Relaxed structures from a DFT study of these cases:
- an O vacancy near the interface of amorphous Al2O3 on amorphous In3GaZn2O8
- an O vacancy with 2 N in place of 2 O beside it near the interface of amorphous Al2O3 on amorphous In3GaZn2O8

They can include metastable forms and reference structures, such as a clean host or a free molecule. Learned potentials proposed many of the starting structures, and made any amorphous part.

A periodic cell (Al52Ga10In30N2O155Zn20, charge +6), relaxed in r2SCAN:
269
Lattice="11 0 0 0 11 0 0 0 26.1985" pbc="T T T"
O 0.323 10.015 0.229
O 7.562 9.466 0.26
In 8.236 3.493 0.433
O 5.449 7.114 0.402
In 2.563 3.703 0.628
Zn 3.624 0.284 0.728
Zn 6.949 0.227 0.796
O 9.195 5.153 1.047
Ga 5.72 5.266 0.995
O 6.041 3.215 1.137
In 3.445 7.412 1.117
In 9.412 9.08 1.083
O 1.316 7.689 1.192
O 3.852 5.185 1.395
In 0.08 5.987 1.425
Zn 0.072 2.416 1.634
O 9.217 2.202 1.709
O 3.28 9.631 1.716
O 3.312 1.996 1.871
Zn 1.349 9.671 1.964
O 1.055 3.955 2.297
O 5.85 0.086 2.42
O 9.448 7.457 2.397
O 0.867 0.747 2.532
O 8.857 10.501 2.57
In 5.343 2.105 2.743
O 6.503 5.667 2.707
Zn 8.438 5.727 2.737
O 4 7.214 3.17
Ga 2.336 1.506 3.412
Zn 4.105 5.15 3.37
Ga 10.331 0.089 3.486
Zn 8.918 2.715 3.522
In 4.317 9.465 3.517
O 0.214 9.406 3.613
O 0.546 6.455 3.667
O 7.187 1.972 3.872
O 9.475 4.484 4.092
Ga 10.187 7.71 4.087
In 7.287 10.687 4.097
O 3.537 0.351 4.242
O 4.689 3.491 4.191
Zn 2.315 7.083 4.213
O 6.146 8.929 4.256
In 0.642 4.385 4.356
In 6.328 6.874 4.527
O 10.086 1.494 4.617
O 2.614 5.261 4.826
O 1.766 2.519 4.857
O 8.495 7.072 4.968
O 2.931 8.686 5.141
Zn 1.164 9.442 5.308
In 6.391 2.83 5.576
O 8.846 10.183 5.57
O 6.793 4.944 5.685
O 6.356 0.507 5.918
O 10.803 8.065 5.895
Zn 4.327 0.486 5.964
In 3.262 3.752 5.978
In 8.885 5.022 6.06
O 5.164 6.915 6.298
In 9.224 1.035 6.483
Zn 1.233 1.457 6.479
O 4.623 2.333 6.617
O 0.082 4.699 6.574
In 8.807 8.389 6.712
O 8.196 2.946 6.773
O 1.278 10.559 6.818
In 3.798 8.228 7.007
Zn 0.325 6.557 7.053
Zn 5.787 5.4 7.295
O 2.192 2.835 7.577
O 4.294 10.292 7.563
O 10.737 1.692 7.681
O 9.278 6.452 7.653
O 1.709 7.737 7.842
O 7.119 8.798 7.836
In 6.403 10.794 7.898
O 4.142 4.673 8.122
Ga 0.842 9.438 8.16
O 8.289 0.586 8.388
In 0.378 3.475 8.462
In 4.007 2.528 8.629
In 7.749 2.76 8.84
O 10.101 9.196 8.845
O 5.909 1.652 8.998
O 6.775 4.822 8.985
O 4.263 7.973 9.127
Zn 8.582 5.602 9.252
In 6.382 7.987 9.54
O 9.513 3.869 9.554
Zn 2.205 7.487 9.748
In 3.838 10.108 9.683
O 1.753 9.633 9.779
O 3.154 1.116 9.973
In 4.75 5.201 10.045
In 9.15 10.902 10.097
O 5.995 10.018 10.168
Ga 10.056 8.019 10.322
O 1.451 3.599 10.352
O 8.35 7.241 10.363
O 0.426 6.868 10.549
Zn 1.41 0.397 10.582
O 10.691 1.085 10.645
O 4.55 3.237 10.743
O 7.95 1.838 10.934
Zn 5.973 1.859 10.973
O 3.092 6.283 11.008
O 5.886 6.58 11.19
Ga 2.828 2.671 11.362
In 9.797 2.739 11.434
O 9.663 9.388 11.601
In 1.287 5.275 11.69
O 3.63 9.491 11.897
Zn 7.53 7.269 12.14
Zn 5.542 10.211 12.053
O 2.068 1.221 12.323
In 4.319 7.469 12.292
O 10.515 4.304 12.503
O 2.819 4.051 12.637
O 5.351 1.028 12.706
N 6.81 3.763 12.71
O 6.159 8.607 12.891
Ga 9.9 8.884 13.372
O 10.034 1.661 13.555
In 2.4 9.522 13.621
Ga 0.894 1.431 13.657
O 8.565 7.61 13.706
O 0.606 8.315 13.72
N 7.079 3.62 13.763
O 3.321 7.623 14.028
Al 10.932 4.165 14.194
O 1.047 5.534 14.218
Ga 5.394 0.88 14.45
Zn 2.81 4.203 14.441
O 1.111 2.922 14.748
In 7.09 8.795 14.732
O 1.215 10.953 14.686
O 9.404 9.855 14.932
Al 0.78 7.075 14.994
O 6.499 10.707 15.211
O 9.56 4.222 15.265
In 9.656 0.891 15.458
O 7.264 5.715 15.538
Al 7.887 4.084 15.571
O 3.22 9.581 15.653
O 4 5.925 15.925
O 10.255 7.319 15.927
Al 3.638 7.779 15.854
O 5.319 1.758 16.027
O 5.657 7.829 16.016
O 3.023 3.67 16.318
O 1.932 7.117 16.296
Al 8.691 6.613 16.36
Al 1.934 10.584 16.378
Al 5.649 5.999 16.473
Al 9.887 9.002 16.468
Al 1.338 2.744 16.643
O 10.57 2.183 16.817
Al 2.397 5.428 16.787
O 8.15 8.326 16.775
O 8.235 0.575 16.932
O 2.173 1.231 16.935
O 0.748 4.491 16.949
Al 6.425 0.471 16.983
O 0.361 9.821 17.008
Al 4.502 2.986 17.075
O 7.973 3.193 17.067
Al 10.028 3.923 17.213
O 5.696 4.295 17.183
O 8.927 5.361 17.56
Al 6.465 8.337 17.637
O 5.647 10.017 17.671
O 6.618 6.443 18.005
O 4.011 7.851 17.961
Al 7.231 4.633 18.102
O 2.627 10.254 18.203
Al 8.303 1.771 18.314
O 2.712 5.423 18.528
Al 4.16 9.514 18.491
O 6.538 1.471 18.557
O 4.063 2.218 18.562
Al 2.517 1.174 18.833
O 1.349 2.746 18.804
Al 0.928 9.606 18.775
O 9.669 3.284 18.972
Al 2.941 7.061 19.157
O 1.407 7.922 19.188
Al 1.443 4.468 19.318
O 6.835 8.491 19.348
O 10.226 9.05 19.256
O 9.325 0.859 19.438
O 0.055 5.534 19.443
O 0.854 0.319 19.488
Al 10.828 1.901 19.512
O 7.487 4.69 19.828
Al 7.25 6.804 19.796
Al 5.168 1.646 19.903
Al 10.721 7.332 19.889
Al 9.402 4.926 19.966
O 8.98 6.731 19.987
O 4.528 9.377 20.22
Al 9.429 10.281 20.246
O 3.436 0.805 20.417
Al 6.315 9.717 20.562
O 3.534 6.753 20.787
O 5.959 0.44 21.02
O 5.894 2.885 21.012
O 1.967 4.306 21.024
O 6.02 6.356 20.972
O 7.997 9.944 21.084
O 0.41 1.978 21.221
Al 0.883 0.238 21.442
Al 6.136 4.608 21.401
O 1.885 9.754 21.372
Al 3.602 10.273 21.489
O 9.857 4.57 21.626
O 0.151 7.342 21.603
O 10.351 10.449 21.716
Al 4.925 7.497 21.849
Al 2.977 5.49 21.875
O 6.149 8.785 22.136
Al 6.609 1.663 22.24
Al 1.347 3.075 22.155
O 4.407 4.564 22.364
Al 1.626 8.152 22.41
Al 0.089 5.739 22.575
O 3.515 8.502 22.629
O 8.217 2.328 22.699
Al 7.619 9.553 22.753
O 7.189 4.856 22.858
O 1.863 6.337 22.921
O 2.738 2.385 23.012
Al 8.837 4.131 23.032
O 4.047 10.982 23.143
O 1.037 0.399 23.304
O 0.628 4.061 23.369
Al 10.466 10.032 23.423
O 7.066 0.096 23.508
Al 4.164 3.265 23.522
O 9.028 8.899 23.546
O 5.05 6.755 23.598
O 5.593 2.235 23.664
O 9.728 5.858 23.741
Al 2.65 0.801 23.818
O 0.725 8.818 23.868
Al 6.465 5.827 24.171
Al 8.6 1.551 24.275
Al 4.074 8.105 24.264
Al 5.435 10.933 24.295
Al 9.205 7.351 24.454
O 9.891 0.356 24.572
O 9.366 3.342 24.653
O 7.476 7.154 24.808
O 5.34 9.224 24.852
Al 0.091 3.801 25.009
O 4.005 3.327 25.287
Al 0.546 0.558 25.431
O 2.763 8.008 25.373
O 2.355 0.451 25.477
O 6.436 4.637 25.482
O 7.465 1.785 25.64
Al 5.696 2.586 25.587
Al 0.974 8.364 25.639
O 5.19 0.783 25.844
O 10.247 7.689 25.823
Al 6.501 8.267 25.815
O 0.564 2.295 25.883
O 1.003 4.936 25.99

A periodic cell (Al52Ga10In30N2O155Zn20, charge +4, net moment 2 μB), relaxed in r2SCAN:
269
Lattice="11 0 0 0 11 0 0 0 26.1985" pbc="T T T"
O 7.55 9.472 0.247
O 0.326 10.041 0.209
In 8.224 3.521 0.399
O 5.426 7.119 0.386
In 2.545 3.7 0.625
Zn 3.629 0.293 0.739
Zn 6.964 0.245 0.797
O 9.172 5.2 0.978
Ga 5.693 5.268 0.988
O 6.028 3.223 1.122
In 3.423 7.417 1.115
In 9.404 9.098 1.075
O 1.296 7.71 1.173
O 3.83 5.185 1.396
In 0.059 6.006 1.412
Zn 0.05 2.394 1.622
O 9.188 2.222 1.675
O 3.266 9.638 1.714
O 3.293 2.001 1.875
Zn 1.334 9.705 1.957
O 1.028 3.946 2.277
O 5.835 0.105 2.394
O 9.418 7.477 2.388
O 0.852 0.759 2.549
O 8.832 10.529 2.54
In 5.334 2.119 2.738
O 6.48 5.684 2.683
Zn 8.414 5.732 2.696
O 3.955 7.216 3.161
Ga 2.328 1.525 3.436
Zn 4.078 5.135 3.389
Ga 10.3 0.086 3.493
Zn 8.866 2.72 3.493
In 4.264 9.444 3.54
O 0.53 6.473 3.615
O 0.197 9.415 3.603
O 7.158 1.961 3.899
O 9.399 4.5 3.995
Ga 10.163 7.711 4.085
In 7.237 10.685 4.09
O 3.506 0.336 4.248
O 4.671 3.477 4.182
Zn 2.284 7.076 4.229
O 6.116 8.917 4.218
In 0.599 4.398 4.319
In 6.327 6.866 4.531
O 10.05 1.51 4.595
O 2.611 5.255 4.815
O 1.749 2.537 4.875
O 8.482 7.087 4.969
O 2.894 8.678 5.158
Zn 1.134 9.461 5.317
O 8.82 10.16 5.509
In 6.301 2.845 5.584
O 6.784 4.958 5.667
O 6.306 0.501 5.933
O 10.788 8.074 5.885
Zn 4.27 0.49 5.991
In 8.89 5.004 6.027
In 3.126 3.824 6.13
O 0.03 4.766 6.345
O 5.114 6.896 6.268
In 9.113 1.037 6.418
Zn 1.153 1.51 6.469
O 4.51 2.347 6.612
In 8.802 8.383 6.728
O 8.125 2.947 6.752
O 1.263 10.586 6.822
Zn 0.308 6.524 7.038
In 3.779 8.218 7.026
Zn 5.789 5.416 7.294
O 10.63 1.681 7.617
O 4.253 10.281 7.579
O 2.087 2.801 7.696
O 9.277 6.433 7.659
O 7.08 8.762 7.817
O 1.682 7.729 7.853
In 6.365 10.772 7.929
O 4.123 4.664 8.098
Ga 0.849 9.443 8.159
O 8.276 0.532 8.314
In 3.976 2.507 8.665
In 7.739 2.73 8.826
O 10.103 9.195 8.832
O 5.903 1.655 8.973
In 0.343 3.019 8.959
O 6.765 4.839 8.961
O 4.237 7.944 9.125
Zn 8.601 5.58 9.269
In 6.383 7.987 9.565
O 9.42 3.809 9.69
In 3.814 10.082 9.725
Zn 2.188 7.445 9.761
O 1.713 9.658 9.799
O 3.16 1.096 10.026
In 4.753 5.185 10.049
In 9.27 10.971 10.021
O 5.946 9.996 10.169
Ga 10.082 8.031 10.342
O 1.677 3.639 10.425
O 8.377 7.25 10.378
O 10.758 1.354 10.492
O 0.437 6.855 10.596
Zn 1.398 0.39 10.685
O 4.612 3.225 10.723
O 7.974 1.553 10.84
Zn 6.017 1.822 10.998
O 3.109 6.271 11.035
O 5.892 6.58 11.172
Ga 2.951 2.635 11.462
O 9.784 9.468 11.568
In 9.48 2.704 11.713
In 1.347 5.253 11.778
O 3.632 9.462 11.902
Zn 5.534 10.221 12.113
Zn 7.532 7.212 12.159
In 4.333 7.448 12.323
O 2.077 1.209 12.365
O 10.615 4.197 12.531
O 5.339 1.03 12.654
O 2.963 4.034 12.708
O 6.157 8.581 12.887
N 7.574 3.331 12.974
Ga 9.95 8.932 13.347
O 10.072 1.505 13.502
Ga 0.918 1.436 13.715
O 8.597 7.666 13.671
O 0.662 8.372 13.697
In 2.489 9.572 13.667
N 7.268 2.826 14.117
O 1.098 5.575 14.149
O 3.326 7.625 14.055
Al 10.96 4.242 14.238
Ga 5.974 1.353 14.308
Zn 2.931 4.107 14.494
In 7.102 8.856 14.714
O 1.293 10.961 14.71
O 1.092 2.95 14.773
Al 0.867 7.113 14.941
O 9.45 9.884 14.915
O 6.608 10.814 15.104
O 9.579 4.417 15.312
In 9.465 0.954 15.4
Al 7.867 3.966 15.432
O 7.278 5.638 15.557
O 3.202 9.525 15.734
O 10.315 7.309 15.842
O 4.021 5.897 15.929
Al 3.656 7.754 15.886
O 5.324 1.74 16.034
O 5.685 7.812 15.992
Al 8.782 6.508 16.234
O 1.946 7.074 16.303
O 3.028 3.641 16.357
Al 9.921 8.973 16.404
Al 1.932 10.574 16.398
Al 5.682 5.971 16.452
Al 1.295 2.733 16.661
O 8.201 8.268 16.709
O 10.509 2.21 16.758
Al 2.421 5.402 16.793
Al 6.378 0.474 16.91
O 8.199 0.57 16.962
O 2.112 1.22 16.973
O 0.753 4.482 17.005
O 0.373 9.776 17.023
Al 4.546 2.958 17.078
O 8.034 3.248 17.081
Al 9.98 3.945 17.208
O 5.692 4.296 17.241
O 8.971 5.435 17.63
Al 6.537 8.322 17.59
O 5.667 9.989 17.6
O 3.99 7.841 17.942
O 6.609 6.46 18.009
Al 7.269 4.674 18.057
O 2.632 10.271 18.245
Al 8.264 1.782 18.302
Al 4.174 9.507 18.429
O 2.712 5.425 18.538
O 6.509 1.466 18.554
O 4.044 2.2 18.561
Al 2.499 1.177 18.842
O 1.331 2.738 18.825
Al 0.921 9.613 18.782
O 9.704 3.324 18.993
Al 2.928 7.068 19.142
O 1.405 7.94 19.218
Al 1.408 4.481 19.277
O 6.857 8.519 19.318
O 10.228 9.071 19.297
O 9.301 0.9 19.449
O 0.825 0.322 19.512
Al 10.809 1.926 19.533
O 0.064 5.586 19.476
O 7.486 4.709 19.811
Al 7.25 6.822 19.77
Al 5.16 1.659 19.886
Al 9.402 4.964 19.941
Al 10.708 7.364 19.911
O 8.969 6.763 20.04
O 4.529 9.414 20.177
Al 9.429 10.318 20.247
O 3.397 0.842 20.452
Al 6.312 9.735 20.529
O 3.54 6.77 20.771
O 5.93 0.451 21.025
O 5.892 2.898 21
O 1.956 4.315 20.999
O 6.027 6.377 20.961
O 7.987 9.984 21.075
O 0.394 1.987 21.247
Al 6.163 4.624 21.351
O 1.887 9.776 21.403
Al 0.88 0.253 21.451
Al 3.607 10.303 21.462
O 9.853 4.588 21.614
O 0.137 7.375 21.628
O 10.34 10.476 21.731
Al 2.973 5.497 21.837
Al 4.923 7.503 21.837
Al 1.351 3.095 22.141
O 6.141 8.801 22.11
Al 6.591 1.68 22.225
O 4.403 4.581 22.344
Al 1.628 8.166 22.407
Al 0.083 5.753 22.559
O 3.519 8.504 22.622
O 8.206 2.331 22.683
Al 7.606 9.567 22.733
O 7.19 4.862 22.838
O 1.866 6.344 22.897
O 2.735 2.401 23.007
Al 8.835 4.133 23.008
O 4.047 10.986 23.14
O 1.031 0.418 23.34
O 0.631 4.077 23.359
Al 10.445 10.03 23.424
O 7.058 0.104 23.506
Al 4.16 3.291 23.507
O 9.007 8.9 23.533
O 5.055 6.763 23.588
O 5.585 2.256 23.654
O 9.73 5.865 23.741
Al 2.661 0.818 23.815
O 0.72 8.832 23.867
Al 6.463 5.828 24.151
Al 8.584 1.551 24.257
Al 4.07 8.103 24.255
Al 5.43 10.931 24.291
Al 9.195 7.355 24.446
O 9.87 0.357 24.564
O 9.361 3.346 24.629
O 7.469 7.153 24.805
O 5.336 9.224 24.843
Al 0.082 3.816 24.995
O 3.994 3.342 25.276
Al 0.554 0.574 25.382
O 2.757 8.014 25.362
O 2.369 0.479 25.479
O 6.422 4.643 25.466
O 7.455 1.799 25.623
Al 5.683 2.591 25.574
Al 0.967 8.386 25.633
O 5.184 0.791 25.831
O 10.235 7.717 25.81
Al 6.492 8.267 25.81
O 0.554 2.306 25.865
O 0.993 4.948 25.983

A periodic cell (Al52Ga10In30N2O155Zn20, charge +5, net moment 1 μB), relaxed in r2SCAN:
269
Lattice="11 0 0 0 11 0 0 0 26.1985" pbc="T T T"
O 0.33 10.023 0.221
O 7.558 9.465 0.262
In 8.237 3.499 0.423
O 5.445 7.116 0.402
In 2.56 3.7 0.628
Zn 3.627 0.287 0.731
Zn 6.948 0.231 0.793
O 9.193 5.16 1.043
Ga 5.717 5.266 0.994
O 6.038 3.218 1.133
In 3.439 7.413 1.115
In 9.411 9.082 1.084
O 1.309 7.69 1.187
O 3.849 5.184 1.396
In 0.082 5.982 1.434
Zn 0.071 2.402 1.631
O 9.212 2.212 1.706
O 3.279 9.634 1.717
O 3.311 1.998 1.876
Zn 1.346 9.682 1.961
O 1.05 3.948 2.299
O 5.851 0.096 2.415
O 9.447 7.458 2.399
O 0.868 0.746 2.544
O 8.858 10.505 2.567
In 5.345 2.113 2.748
O 6.504 5.67 2.702
Zn 8.439 5.724 2.74
O 3.984 7.214 3.166
Ga 2.339 1.509 3.424
Zn 4.099 5.149 3.375
Ga 10.328 0.08 3.5
Zn 8.914 2.716 3.521
In 4.306 9.458 3.525
O 0.218 9.401 3.614
O 0.543 6.45 3.666
O 7.184 1.972 3.881
O 9.473 4.484 4.093
Ga 10.183 7.705 4.094
In 7.282 10.686 4.101
O 3.54 0.349 4.247
O 4.689 3.495 4.196
Zn 2.309 7.08 4.227
O 6.147 8.924 4.232
In 0.641 4.377 4.366
In 6.337 6.871 4.53
O 10.081 1.497 4.614
O 2.611 5.257 4.827
O 1.773 2.523 4.867
O 8.496 7.074 4.973
O 2.929 8.684 5.151
Zn 1.16 9.435 5.318
In 6.385 2.829 5.587
O 8.859 10.174 5.551
O 6.799 4.945 5.678
O 6.359 0.494 5.931
O 10.803 8.055 5.897
Zn 4.33 0.481 5.975
In 3.262 3.776 6.018
In 8.889 5.014 6.072
O 5.148 6.909 6.278
In 9.217 1.029 6.479
Zn 1.24 1.462 6.491
O 4.618 2.328 6.619
O 0.083 4.694 6.58
In 8.81 8.392 6.729
O 8.191 2.944 6.772
O 1.258 10.56 6.821
In 3.799 8.226 7.023
Zn 0.32 6.552 7.072
Zn 5.799 5.414 7.294
O 2.192 2.828 7.596
O 4.285 10.292 7.575
O 10.727 1.709 7.661
O 9.276 6.447 7.66
O 1.704 7.737 7.849
O 7.104 8.784 7.832
In 6.395 10.792 7.93
O 4.141 4.676 8.089
Ga 0.836 9.438 8.17
O 8.296 0.565 8.371
In 0.377 3.457 8.502
In 4.018 2.52 8.642
In 7.754 2.749 8.844
O 10.092 9.188 8.84
O 5.921 1.659 9.021
O 6.771 4.827 8.97
O 4.26 7.961 9.126
Zn 8.578 5.599 9.269
O 9.499 3.864 9.571
In 6.386 7.991 9.562
In 3.837 10.106 9.711
Zn 2.192 7.495 9.767
O 1.746 9.634 9.785
O 3.144 1.112 9.976
In 4.733 5.217 10.029
In 9.146 10.922 10.112
O 5.987 10.006 10.172
O 1.478 3.622 10.348
Ga 10.049 8.021 10.331
O 8.349 7.235 10.382
Zn 1.396 0.399 10.591
O 10.693 1.131 10.604
O 0.416 6.863 10.554
O 4.535 3.259 10.709
O 7.977 1.771 10.909
Zn 6 1.935 11.034
O 3.085 6.287 11.015
O 5.876 6.579 11.179
Ga 2.836 2.664 11.365
In 9.75 2.731 11.483
O 9.676 9.399 11.599
In 1.293 5.271 11.711
O 3.623 9.473 11.896
Zn 5.531 10.214 12.087
Zn 7.514 7.205 12.169
O 2.045 1.225 12.319
In 4.318 7.456 12.312
O 10.524 4.29 12.51
O 5.316 1.022 12.639
O 2.833 4.036 12.644
O 6.153 8.589 12.886
N 6.974 3.531 12.971
Ga 9.909 8.873 13.366
O 10.028 1.649 13.56
In 2.435 9.55 13.642
Ga 0.89 1.44 13.67
O 8.56 7.614 13.711
O 0.628 8.33 13.696
N 6.981 3.021 14.033
O 3.306 7.619 14.039
Al 10.923 4.19 14.208
O 1.062 5.538 14.185
Ga 5.785 1.23 14.339
Zn 2.826 4.16 14.446
In 7.081 8.845 14.72
O 1.221 10.963 14.695
O 1.092 2.935 14.758
O 9.426 9.849 14.924
Al 0.825 7.083 14.959
O 6.578 10.801 15.123
O 9.554 4.309 15.286
In 9.639 0.877 15.464
Al 7.853 3.998 15.474
O 7.263 5.658 15.538
O 3.181 9.542 15.689
O 4.005 5.914 15.926
O 10.286 7.301 15.874
Al 3.636 7.765 15.87
O 5.304 1.738 16.045
O 5.668 7.821 15.993
O 3.019 3.658 16.326
Al 8.728 6.551 16.265
O 1.931 7.09 16.299
Al 9.901 8.965 16.439
Al 1.926 10.584 16.385
Al 5.663 5.981 16.45
Al 1.317 2.745 16.654
O 8.173 8.284 16.733
O 10.546 2.196 16.807
Al 2.406 5.413 16.787
Al 6.399 0.475 16.934
O 8.22 0.581 16.936
O 2.137 1.229 16.952
O 0.744 4.487 16.981
O 0.352 9.807 17.012
Al 4.516 2.974 17.072
O 8.01 3.225 17.07
Al 9.989 3.939 17.203
O 5.693 4.291 17.202
O 8.948 5.412 17.594
Al 6.501 8.322 17.605
O 5.658 9.997 17.61
O 3.992 7.85 17.942
O 6.6 6.452 18.001
Al 7.253 4.661 18.065
O 2.627 10.267 18.22
Al 8.28 1.777 18.301
Al 4.167 9.514 18.445
O 2.709 5.426 18.531
O 6.523 1.459 18.551
O 4.051 2.216 18.562
Al 2.507 1.181 18.836
O 1.342 2.744 18.817
Al 0.922 9.613 18.777
O 9.685 3.312 18.983
Al 2.932 7.068 19.145
O 1.404 7.937 19.203
Al 1.42 4.479 19.293
O 6.843 8.505 19.326
O 10.225 9.062 19.275
O 9.311 0.884 19.44
O 0.837 0.322 19.5
Al 10.816 1.919 19.518
O 0.058 5.568 19.463
O 7.482 4.705 19.811
Al 7.247 6.812 19.776
Al 5.165 1.655 19.889
Al 10.71 7.352 19.901
Al 9.399 4.949 19.951
O 8.971 6.751 20.019
O 4.527 9.405 20.186
Al 9.428 10.304 20.243
O 3.415 0.83 20.434
Al 6.312 9.727 20.539
O 3.538 6.764 20.775
O 5.942 0.447 21.023
O 5.897 2.892 21.003
O 1.959 4.313 21.008
O 6.025 6.369 20.967
O 7.989 9.966 21.074
O 0.4 1.984 21.234
Al 0.878 0.248 21.446
Al 6.153 4.618 21.369
O 1.888 9.771 21.392
Al 3.607 10.295 21.468
O 9.853 4.58 21.619
O 0.143 7.363 21.616
O 10.343 10.463 21.723
Al 2.975 5.494 21.85
Al 4.924 7.498 21.844
Al 1.349 3.087 22.145
O 6.141 8.797 22.119
Al 6.601 1.674 22.229
O 4.405 4.574 22.351
Al 1.628 8.16 22.408
Al 0.085 5.747 22.564
O 3.518 8.5 22.625
O 8.213 2.329 22.693
Al 7.611 9.56 22.737
O 7.19 4.857 22.846
O 1.865 6.34 22.906
O 2.736 2.393 23.009
Al 8.838 4.131 23.02
O 4.047 10.983 23.139
O 1.03 0.41 23.327
O 0.629 4.067 23.363
Al 10.454 10.028 23.422
O 7.064 0.099 23.508
Al 4.163 3.279 23.512
O 9.015 8.899 23.537
O 5.056 6.759 23.596
O 5.59 2.246 23.659
O 9.731 5.861 23.741
Al 2.656 0.808 23.813
O 0.722 8.823 23.869
Al 6.467 5.825 24.16
Al 8.591 1.546 24.266
Al 4.072 8.104 24.258
Al 5.433 10.931 24.29
Al 9.202 7.353 24.448
O 9.878 0.351 24.57
O 9.364 3.344 24.645
O 7.475 7.151 24.809
O 5.339 9.223 24.849
Al 0.09 3.803 25.002
O 4.003 3.335 25.281
Al 0.552 0.561 25.401
O 2.762 8.009 25.369
O 2.365 0.464 25.476
O 6.436 4.638 25.477
O 7.462 1.79 25.636
Al 5.693 2.59 25.581
Al 0.97 8.37 25.637
O 5.19 0.786 25.837
O 10.24 7.701 25.818
Al 6.5 8.265 25.812
O 0.559 2.295 25.876
O 1 4.934 25.992
